First-principles data

## antipolar orthorhombic (Pbca) HfO2 with Se on 1.56% of the anion sites, σ = 0, Hf32O63Se supercell
r2SCAN+rVV10 results
Q_Bader(Hf), mean: 2.72 e
Q_Bader(O), mean: -1.36 e
Q_Bader(Se), mean: -1.03 e

## HfO2 in the monoclinic P21/c phase, anion-doped with S on 3.12% of anion sites, σ = 0, Hf32O62S2 supercell
r2SCAN+rVV10 results
Q_Bader(Hf), mean: 2.71 e
Q_Bader(O), mean: -1.36 e
Q_Bader(S), mean: -1.16 e